DFT results

PBEsol gives P substituting for Te (next to 2 Pt and 1 Sn) in SnPtS2Te2 [Imm2] (1 in 8) a DOS within ~0.4 eV of E_F of 0.258 states/eV per atom.
r²SCAN gives a vanadium atom occupying a Ru lattice site in orthorhombic ruthenium diboride (1/8 substitution) a DOS within ~0.4 eV of E_F of 0.190 states/eV per atom.
SG4 predicts that Sb3Sn4Te [Cmmm] has a DOS within ~0.4 eV of E_F of 0.493 states/eV per atom.
BEEF-vdW gives As substituting for Te (next to 3 Re) in TaRe3S4Te4 [R3m] (1 in 16) a DOS within ~0.4 eV of E_F of 0.414 states/eV per atom.
r2SCAN+SOC predicts that the (100) surface plane of In5Pt [P2_1/m] (film 12.5 angstroms in thickness) has a DOS within ~0.4 eV of E_F of 0.393 states/eV per atom.
r2SCAN+rVV10 gives a Pd atom occupying an Al lattice site in D0c AlPt3 (1/8 substitution) a DOS within ~0.4 eV of E_F of 0.709 states/eV per atom.
PBEsol predicts that an Al atom occupying a Ga lattice site in GaNi9Sr2 [Cmmm] (1/4 substitution) has a DOS within ~0.4 eV of E_F of 1.341 states/eV per atom, a spin polarization P close to the Fermi level of -20.01 %, a cell spin magnetic moment of 6.143 μ_B and a largest local spin magnetic moment μ_spin of 0.333 μ_B.
PBEsol gives Ni2Pu2Sn [P4/mbm] (remark: not the ground state) a DOS within ~0.4 eV of E_F of 2.655 states/eV per atom, a spin polarization P close to the Fermi level of 78.60 % and a largest local spin magnetic moment μ_spin of 4.632 μ_B.